At the r²SCAN level, a Ga atom (bonded to 4 O; 2.67 Å from the defect) at interstitial H (charge -1; as a hydroxyl; nearest metals Ga at 2.7 Å, In at 2.8 Å, In at 2.8 Å, Zn at 2.9 Å and In at 2.9 Å) in InGaZnO4 (amorphous) (remark: not checked against measurements; a learned potential made the glass; it may ionize in a larger cell; metals trap two of the electrons, and in HSE06 such forms are almost never as stable as charge +1; without the cell's charged background, about 0.2 eV higher per unit of positive charge; with the core hole its sign may differ) shows a Ga 1s binding energy shift in the initial-state approximation, relative to the Ga mean in the pristine film of -0.31 eV and a ΔEB(Ga 1s, initial state) with respect to the same site in the defect-free cell of -0.12 eV.